First-principles data

compound; space group; case; method; result
Ag5Sn (010); Cmmm, no. 65; 18.1 Å thin film; WC; density of states within about 0.2 eV of the Fermi energy 0.353 states/eV per atom
TiNb3CN3; R3m; (11-20) surface, 4.6 Å film; r2SCAN; density of states within about 0.2 eV of the Fermi energy 0.576 states/eV per atom
NbFe4B2 (100); Cmmm, no. 65; 6.7 Å thin film; PBEsol; "density of states within about 0.2 eV of the Fermi energy 0.943 states/eV per atom; spin polarization around the Fermi energy -5.31 %; largest local spin magnetic moment μ_spin 2.300 Bohr magnetons"
TaMnCo2 (110); Fm-3m, no. 225; 4.2 Å thin film; HSE06; "density of states within about 0.2 eV of the Fermi energy 0.230 states/eV per atom; spin polarization around the Fermi energy 59.89 %; largest local spin magnetic moment μ_spin 4.173 Bohr magnetons"
TiSnS3Se (110); Imm2, no. 44; 5.0 Å thin film; HSE06; density of states within about 0.2 eV of the Fermi energy 0.190 states/eV per atom
HfTi2C2N; P3m1; -; HSE06; density of states within about 0.2 eV of the Fermi energy 0.160 states/eV per atom
Hf4CN3 (110); P4/mmm, no. 123; 9.1 Å thin film; HSE12s; density of states within about 0.2 eV of the Fermi energy 0.222 states/eV per atom
Ca3Mg4 (10-10); P63/m, no. 176; 8.1 Å thin film; r2SCAN; density of states within about 0.2 eV of the Fermi energy 0.812 states/eV per atom